Simulation summary

- YScMg2 in Fm-3m: DFT (r2SCAN) formation energy -0.1 eV per atom
- Ga3Ge4P3 in Imm2: DFT (r2SCAN) density 4.62 g/cm³, energy above competing phases 40 meV/atom, cohesive energy 3.69 eV/atom
- BiSbTe2 in P3m1: DFT (PBEsol) density 7.50 g/cm³, states at Fermi level 0.02 per eV per atom
- Zr2MoTc in Fm-3m: DFT (r2SCAN) calculated band gap 0.0 eV
- MgRh3SiB in P-62m: DFT (r2SCAN) shear modulus 87.8 GPa, Young's modulus 231 GPa
- LiBa(CO3)F in P-6: DFT (r2SCAN) electronic permittivity 2.60, lowest optical vibration at Γ 50 cm⁻¹, highest vibration at Γ, with the longitudinal shift 1542 cm⁻¹, mean frequency of the polar vibrations 55 cm⁻¹
- ZnGaBS4 in I-4, temperature: 300, doping: 19: scattering in proportion to the density of states in r2SCAN Seebeck coefficient with 10¹⁹ electrons per cm³ at 300 K, with scattering in proportion to the density of states -101 μV/K, Seebeck coefficient with 10¹⁹ holes per cm³ at 300 K, with scattering in proportion to the density of states 403 μV/K
- V4MoO13 in Pmm2: DFT (r2SCAN) net magnetic moment 0.0 μB per atom
- BaAu2TiS4 in I222: DFT (r2SCAN) net magnetic moment 0.0 μB per atom
- InGeSbO6 in P42nm, temperature: 300, bands: hse06, carriers: holes, doping: 19: r2SCAN's bands fitted to HSE06's (with spin-orbit coupling) band gap of the bands used, in HSE06 with spin-orbit coupling 2.75 eV
- VH2BO5 in P-1: DFT (r2SCAN) density 2.89 g/cm³, energy above competing phases 57 meV/atom, cohesive energy 5.28 eV/atom
- YOsB2 in Pnma: DFT (r2SCAN) density 10.03 g/cm³, energy above competing phases -5 meV/atom, cohesive energy 6.78 eV/atom, states at Fermi level 0.36 per eV per atom
- Sr3NbAs3O in Pnma: hybrid DFT (HSE06) calculated band gap 1.8 eV
- LiSnAsTe in Pca21: at 0 K, r2SCAN largest clamped Pockels coefficient r 12.06 pm/V, largest clamped n³r 369.6 pm/V, clamped n³r over the permittivity along the field in the best direction 26.79 pm/V
- ScTiC2 in R-3m, wavelength: 633, thickness: 10: DFT (PBEsol) mean absorption of a small sphere in water from 400 to 700 nm 24.3 μm² per μm³, mean absorption of a small sphere in water from 700 to 1350 nm 6.9 μm² per μm³, mean ε2 of the transitions between bands from 800 to 2500 nm 26.9
- NaNbTeS in P21/m: DFT (r2SCAN) volume 22 Å³ per atom